At the r2SCAN+rVV10 level, Pb(111) on SnO(001) (litharge structure) shows a film–substrate separation of 3.50 Å.
At the r2SCAN level, KVO2(SeO4)·3H2O in P21 shows an rms atomic displacement of potassium per Cartesian direction at 298 K of 0.157 Å, an rms atomic displacement of vanadium per Cartesian direction at 298 K of 0.105 Å, an rms atomic displacement of hydrogen per Cartesian direction at 298 K of 0.189 Å, an rms atomic displacement of selenium per Cartesian direction at 298 K of 0.100 Å and an rms atomic displacement of oxygen per Cartesian direction at 298 K of 0.139 Å.
According to r2SCAN with HSE06 band edges, K on Ba's site in BaSr4Au2O8 in I4/mmm (in the growth that favours it most) (remark: further charges may be stable) has a formation energy (EF = Eg/2) of 0.22 eV.
At the r2SCAN+rVV10 level, Ba6SeS4 in #63 shows a magnetic moment of 0.00 μ_B/atom.
According to r2SCAN with spin–orbit coupling, Y6NiBr10 in P-1 (remark: The undoped crystal's own electrons and holes change the coefficient by 10 μV/K or more up to 10¹⁹ per cm³ at 600 K and up to 10²⁰ at 900 K, and the second set's often at heavier doping and lower temperature too. Those values, of which some even have their sign reversed, hang on the gap, and on giving electrons and holes the same relaxation time. r2SCAN usually makes a gap too narrow. HSE06 gives these bands a gap of 0.86 eV) has a Seebeck coefficient along the maximum-conductivity direction at zero doping and T = 900 K of -261 μV K⁻¹ and a thermopower S at 900 K (undoped, direction of second-highest electrical conductivity) of -260 μV K⁻¹.
According to r2SCAN with HSE06 band edges, a Mn atom occupying a Ge lattice site (MnGe) in titanite-type CaGe2O5 in #15 (site 4e at 0 0.69 0.25, in the growth that favours it most) has a defect formation energy of the +1 charge state for EF at the valence band edge of -0.78 eV, a defect formation energy of the 0 charge state for EF at the valence band edge of 1.55 eV, a defect formation energy of the -1 charge state for EF at the valence band edge of 4.48 eV and a defect formation energy of the -2 charge state for EF at the valence band edge of 8.44 eV.
At the r2SCAN level, Ca8Pt2Ag in #8 shows a stiffness matrix element C66 of 3.9 GPa.
According to r2SCAN+rVV10 with HSE06 band edges, I41md NbAs(001) on C2/c SrGeO3(10-1) (remark: this method failed a lab check: a barrier's change between two metals on one substrate) has an n-type SBH of 1.31 eV and a p-type SBH of 3.96 eV.
At the r2SCAN level, LaFeZnAl2 in #123 shows a paramagnetic Curie temperature θp of -439 K.
At the r2SCAN level, Sr4Ta2O9 in #176 shows a polaron mass for electrons of 3.5 mₑ and a hole polaron coupling constant (Froehlich alpha) of 10.0.
According to r2SCAN+rVV10, AuOsBr6 in #12 has a Vzz(Au) of 8.06 ×10²¹ V/m², an electric field gradient asymmetry η at the gold nucleus of 0.95, a size of the Au NMR quadrupolar coupling CQ of 107 MHz, a highest Au NQR frequency of 60.8 MHz, a Vzz(Os) of 12.8 ×10²¹ V/m² and an electric field gradient asymmetry η at the osmium nucleus of 0.26.
According to r2SCAN with HSE06 band edges, a native Hg interstitial (Hg_i) in Cu2HgO4 in #88 (in equilibrium with the phases into which the crystal would decompose) (remark: further charges may be stable) has a defect formation energy of the +2 charge state for EF at the valence band edge of 0.79 eV.
According to r2SCAN, BaSrPtO3 in #12 has a polaron mass for electrons of 1.0 mₑ.
At the r2SCAN level, the 197Au Mössbauer spectrum of Y3RhAu in P-1 shows a gold quadrupole splitting Δ of -0.75 mm/s, a Vzz(Au) of -6.59 ×10²¹ V/m² and an electric field gradient asymmetry η at the gold nucleus of 0.69.
According to r2SCAN, Sr2Au2Sn in #15 has a size of the Au NMR quadrupolar coupling CQ of 535 MHz and a highest Au NQR frequency of 272 MHz.
According to r2SCAN, the 193Ir Mössbauer resonance in Sr3Fe2IrO9 in #164 has an iridium quadrupole splitting Δ of 0.13 mm/s, a Vzz(Ir) of 0.82 ×10²¹ V/m² and an electric field gradient asymmetry η at the iridium nucleus of 0.00.
According to r2SCAN with HSE06 band edges, an As atom occupying a Ta lattice site (AsTa) in B-Ta2O5 (in the growth that favours it most) has a defect formation energy of the +2 charge state for EF at the valence band edge of 0.58 eV and a defect formation energy of the +1 charge state for EF at the valence band edge of 0.97 eV.
At the r2SCAN+rVV10 level, Ba2In2Bi2P in #12 shows a visible light transmittance of a 10 nm film of 35 %.
At the r2SCAN+rVV10 level, FrLaHgTe3 in #63 shows an electric field gradient asymmetry η at the lanthanum nucleus of 0.17.
At the r2SCAN+rVV10 level, C10H8Hg2N6S4 in #15 shows a Vzz(Hg) of -42.5 ×10²¹ V/m², an electric field gradient asymmetry η at the mercury nucleus of 0.33, a size of the Hg NMR quadrupolar coupling CQ of 398 MHz and a highest Hg NQR frequency of 202 MHz.
According to r2SCAN, the 193Ir Mössbauer spectrum of Y3IrO in Cmcm has an iridium quadrupole splitting Δ of 2.90 mm/s, a Vzz(Ir) of 18.6 ×10²¹ V/m² and an electric field gradient asymmetry η at the iridium nucleus of 0.24.
According to r2SCAN, Sc5Ag4Au in #123 has a Vzz(Au) of -6.32 ×10²¹ V/m², an electric field gradient asymmetry η at the gold nucleus of 0.00, a size of the Au NMR quadrupolar coupling CQ of 83.6 MHz and a highest Au NQR frequency of 41.8 MHz.
According to r2SCAN+rVV10 shifted to the HSE06 gap, NaAg2TcF8 in #10 has an α at 589 nm (direct transitions only) of 4.1 per μm.
At the r2SCAN level, a Ni atom occupying a Si site (NiSi) in a-O0.6364La0.1818Si0.1818 (mean over sites, Fermi level at the valence band's top, against fcc Ni and Si) (remark: the same calculation in HSE06 failed its lab check; a learned potential made the glass) shows a formation energy E^f[X^q] at q = -1 of 8.66 eV, a formation energy E^f[X^q] at q = -2 of 10.57 eV and a formation energy E^f[X^q] at q = -3 of 14.13 eV.
According to r2SCAN, V4CuAuC2 in P-6m2 has a Vzz(Au) of -18.7 ×10²¹ V/m² and an electric field gradient asymmetry η at the gold nucleus of 0.00.
At the r2SCAN level, Mg2HfPt9 in #123 shows a size of the Hf NMR quadrupolar coupling CQ of 154 MHz and a highest Hf NQR frequency of 33.0 MHz.
According to r2SCAN with spin–orbit coupling, CoPt5Cu4 in #123 has a Co orbital moment for magnetization along the c axis of 0.081 μB and an orbital moment μL of Co for spins parallel to the a axis of 0.040 μB.
According to r2SCAN with spin–orbit coupling, G-phase Cr6Ni16Si7 has a Cr orbital moment for magnetization along the c axis of -0.004 μB and an orbital moment μL of Cr for spins parallel to the a axis of -0.006 μB.
At the r2SCAN level, Sc6IrZn3 in #11 shows a Vzz(Ir) of -12.0 ×10²¹ V/m², an electric field gradient asymmetry η at the iridium nucleus of 0.38, a size of the Ir NMR quadrupolar coupling CQ of 237 MHz and a highest Ir NQR frequency of 121 MHz.
According to HSE06, V on Sn's site in Ag2CdSnSe3S in Cm has a transition level ε(0/1-) measured from the VBM of 0.53 eV and a transition level ε(0/1-) measured down from the CBM of 0.29 eV.
According to r2SCAN+rVV10 with HSE06 band edges, the cubic BaZrO3 (100)/cubic PbSe (100) heterojunction (remark: this method missed its lab check) has a conduction band step from PbSe to BaZrO3 of 1.94 eV.
According to r2SCAN, Zr2FeCu in #225 has a mean spins by Hirshfeld partitioning (Fe) of 1.65 μB.